Computed values

RPBE//rev-vdW-DF2 predicts that the Rh(CH2CHCH2)2* → Rh(CH2CHCH2)* + CH2CHCH2* reaction on silicon-terminated MnP-type RhSi(011) (axes b < a < c) (remark: this method puts whole depositions too far uphill) has a ΔE_rxn (species adsorbed separately) of -0.77 eV. RPBE//rev-vdW-DF2 gives SiH* + * → H* + Si* on Co(0001), with * a surface site (remark: not checked against measurements) a ΔE_rxn (species adsorbed separately) of 0.01 eV. rev-vdW-DF2 gives the reaction CH3CH(CH3)NC(CH2)NCH(CH3)CH3* → CH3CH(CH3)NCCH2* + CH3CH(CH3)N* on Si-terminated NiSi2(111) (remark: not checked against measurements) a ΔE_rxn (species adsorbed separately) of 0.47 eV. rev-vdW-DF2//r²SCAN+rVV10 gives the reaction SiCl4 → SiCl3* + Cl* (opening one of the surface's Si-Si bonds) on silicon (100) surface, 2×1 dimer reconstruction, with one hydrogen atom on each dimer atom (1.18 nm² surface unit cell) (remark: not checked against measurements; other bonds change too) a reaction energy from the separated reactants to the adsorbed products of -0.22 eV. r²SCAN+rVV10 gives the reaction [C5H9O2]* + Hf(NMe2)4 → NMe2* + [C5H9O2]Hf(NMe2)3* (Hf(NMe2)4 = tetrakis(dimethylamido)hafnium) at a full inhibitor layer of pivalic acid (bound by tBuCOOH + OH* → C5H9O2* + H2O; 3.3 per nm²) on OH-terminated amorphous HfO2 (6.7 OH nm⁻²) (1.19 nm² surface unit cell) (remark: not checked against measurements; a chelated product may be lower; a product has no bond to the surface, and might desorb; one patch of a glass that a learned potential made) a reaction energy from the separated reactants to the adsorbed products of 0.29 eV. RPBE//rev-vdW-DF2 predicts that the reaction Ni(tmeda)* → Ni(CH3N(CH2)CH2CH2N(CH3)CH3)* + H* on Al/Ni-terminated NiAl(110) (tmeda: tetramethylethylenediamine) (remark: this method puts whole depositions too far uphill) has a ΔE_rxn (species adsorbed separately) of 0.69 eV. rev-vdW-DF2 predicts that the Ni(111) surface reaction Cp → cyclo[CCHCHCHCH] + H (all species adsorbed) (remark: not checked against measurements) has a ΔE_rxn (species adsorbed separately) of 0.67 eV. rev-vdW-DF2//r²SCAN+rVV10 gives the reaction MoH(C5H5)2* + H2 → MoH2(C5H5)* + CpH on amorphous SiO2 with 4.1 OH per nm², carrying the product of O-H* + MoCp2H2 → O-MoH(C5H5)2* + H2 (1.45 nm² surface unit cell) (remark: not checked against measurements; one patch of a glass that a learned potential made; the precursor's own reaction is doubtful; the slab has a lower form) an overall reaction energy, separated reactants to separated products of 2.04 eV. r²SCAN+rVV10 gives the reaction [C2H3O2]* + AlMe2(OiPr) → Me* + [C2H3O2]AlMe(OiPr)* (AlMe2(OiPr) = isopropoxodimethylaluminium) at a full inhibitor layer of acetic acid (bound by AcOH + OH* → C2H3O2* + H2O; 5.4 per nm²), less one molecule per cell, on OH-terminated amorphous Al2O3 (7.2 OH nm⁻²) (1.11 nm² surface unit cell) (remark: not checked against measurements; one patch of a glass that a learned potential made; the reference layer relaxed to a lower form; the slab has a lower form) a reaction energy from the separated reactants to the adsorbed products of -0.35 eV. optB88-vdW//rev-vdW-DF2 gives the reaction TiF* → Ti* + F* on Si-terminated C54-TiSi2(111) precovered with 8.8 Si per nm² (1.36 nm² cell) (remark: this method puts whole depositions too far uphill) a ΔE_rxn (species adsorbed separately) of 0.75 eV. rev-vdW-DF2 gives the dissociation of adsorbed Ta(CH3O) into adsorbed Ta and adsorbed CH3O on the Si-terminated TaSi2(10-12) surface (remark: this method puts whole depositions too far uphill) a ΔE_rxn (species adsorbed separately) of 1.05 eV. rev-vdW-DF2 gives the reaction Ti(CH3CH(CH2)CH3)Cl3* + H* → TiCl3* + CH3CH(CH3)CH3* on Al-terminated Al3Ti(110) (remark: this method puts whole depositions too far uphill) a ΔE_rxn (species adsorbed separately) of -0.28 eV. rev-vdW-DF2 on r²SCAN+rVV10 geometries predicts that the reaction Al-O + HF → Al-F + H-O of one molecule with one Al-O bond in non-crystalline Al2SiO5 (at one 1.7 Å bond selected for low transition-state and product energies, attacked Al coordinated by 4 O, leaving O by 2 Al, Al–O–Al angle 126°) (remark: the same calculation in r2SCAN+rVV10 missed its lab check on reaction energies; a learned potential made the glass; other bonds change too; the search is unsure in glasses with a metal; the molecule falls apart with no barrier; the attacked bond doesn't fully break) has a ΔE_r with respect to the isolated gas molecule and the empty glass host (exothermic if < 0) of -1.87 eV. PBE0-D3(BJ) on r²SCAN+rVV10 geometries gives the reaction In-O + HF → In-F + H-O of one molecule with one In-O bond in non-crystalline In2O3 (at one representative 2.3 Å In–O bond, attacked In coordinated by 7 O, leaving O by 4 In at 99°, 107° and 121° to that bond) (remark: the same calculation in r2SCAN+rVV10 missed its lab check on reaction energies; a learned potential made the glass; other bonds change too; the search is unsure in glasses with a metal; the molecule falls apart with no barrier) a ΔE_r with respect to the isolated gas molecule and the empty glass host (exothermic if < 0) of -0.38 eV. rev-vdW-DF2 on r²SCAN+rVV10 geometries predicts that the reaction B-O + HF → B-F + H-O of one molecule with one B-O bond in BPSG oxide with atomic ratios B/Si = 3/14 and P/Si = 2/14 (simulation cell Si28B6P4O75) (single site picked for low TS energy, d(B–O) = 1.37 Å, attacked B coordination 3 O, leaving O coordination 1 B + 1 Si, ∠B–O–Si = 127°) (remark: the same calculation in r2SCAN+rVV10 missed its lab check on reaction energies; the glass is a bond-switching model) has a ΔE_r with respect to the isolated gas molecule and the empty glass host (exothermic if < 0) of -0.44 eV. optB88-vdW//rev-vdW-DF2 predicts that the reaction CH3C(CH2)CH2* → tmm* + H* on Mo/N-terminated β-Mo2N(001) (tmm: trimethylenemethane) (remark: not checked against measurements; the program warned about an electronic state) has a ΔE_rxn (species adsorbed separately) of -0.45 eV. RPBE//rev-vdW-DF2 gives *HCOOH + *O → *HCOO + *OH on Mo(111) (remark: not checked against measurements) a ΔE_rxn (species adsorbed separately) of -0.68 eV. rev-vdW-DF2//r²SCAN+rVV10 predicts that the reaction [C4H9S]* + Ru(tmm)(CO)3 → [C4H9S]Ru(tmm)(CO)2* + CO (Ru(tmm)(CO)3 = tricarbonyl(trimethylenemethane)ruthenium) at a full inhibitor layer of butanethiol (bound by BuSH + OH* → C4H9S* + H2O; 2.7 per nm²) on OH-terminated amorphous TiO2 (4.1 OH nm⁻²) (1.46 nm² surface unit cell) (remark: not checked against measurements; one patch of a glass that a learned potential made) has a reaction energy from the separated reactants to the adsorbed products of 0.54 eV and an overall reaction energy, separated reactants to separated products of 0.51 eV. rev-vdW-DF2 predicts that SiCl2I(ads) → SiCl2(ads) + I(ads) on Ni-terminated δ-Ni2Si(100) (axes b < a < c) (remark: not checked against measurements; a bond is so stretched that an adsorbate may be little more than its pieces) has a ΔE_rxn (species adsorbed separately) of -0.35 eV. optB88-vdW//rev-vdW-DF2 gives the reaction CH3NH* → CH3* + NH* on Al-terminated θ-CuAl2(001) (remark: not checked against measurements) a ΔE_rxn (species adsorbed separately) of -1.01 eV. optB88-vdW//rev-vdW-DF2 gives the ligand detachment step from IrO(hfac)* to IrO* + hfac* at the Ir(111) surface (hfac: hexafluoroacetylacetonate) (remark: this method puts whole depositions too far uphill) a ΔE_rxn (species adsorbed separately) of -0.52 eV. rev-vdW-DF2 gives the reaction CH3C(CH2)CH2* → tmm* + H* on Al-terminated RuAl(100) (tmm: trimethylenemethane) (remark: not checked against measurements) a ΔE_rxn (species adsorbed separately) of -0.06 eV. optB88-vdW//r²SCAN+rVV10 predicts that the reaction N-H* + HfCp(OMe)3 → N-Hf(C5H5)(OMe)2* + MeOH (HfCp(OMe)3 = (cyclopentadienyl)trimethoxohafnium) on AlN(0001) with every outermost Al atom capped, 75% by NH2 and 25% by NH3 (1.00 nm² surface unit cell) (remark: not checked against measurements; the polar slab has an unscreened field) has a reaction energy from the separated reactants to the adsorbed products of -0.35 eV, an overall reaction energy, separated reactants to separated products of -0.17 eV and a by-product desorption energy of 0.18 eV. r²SCAN+rVV10//rev-vdW-DF2 gives the reaction HN(CH3)2* → CH3NHCH2* + H* on Si-terminated CoSi2(111) (remark: not checked against measurements) a ΔE_rxn (species adsorbed separately) of 0.24 eV.